Simulation summary

Task: estimate the r2SCAN+rVV10 result for the interface between Hf(0001) and wurtzite-structured BeO(10−10).
Answer: interfacial distance 2.23 angstrom

Q: What does r2SCAN+rVV10 give for Ir(001) on Ti-ended PbTiO3(100) (tetragonal perovskite structure)?
A: The interfacial distance is 1.71 angstrom.

Task: estimate the r2SCAN+rVV10 result for the interface between Cr(110) and HfO2(101) (tetragonal zirconia type).
Answer: interfacial distance 1.20 angstrom

Q: What does r2SCAN+rVV10 give for the interface between Rh(001) and delafossite-structured CuAlO2(01−12)?
A: The interfacial distance is 1.76 angstrom.

Q: What does r2SCAN+rVV10 give for Pt(001) on LaGaO3(120) (orthorhombic perovskite structure)?
A: The interfacial distance is 1.85 angstrom.

Q: What does r2SCAN+rVV10 give for the interface between Ni(001) and HfO2(100) (polar orthorhombic hafnia type)?
A: The interfacial distance is 1.53 angstrom.

Task: estimate the r2SCAN+rVV10 result for the interface between Ir(001) and antifluorite-structured Li2O(111).
Answer: interfacial distance 1.98 angstrom

Task: estimate the r2SCAN+rVV10 result for the interface between V(110) and orthorhombic perovskite-structured YAlO3(100).
Answer: interfacial distance 1.43 angstrom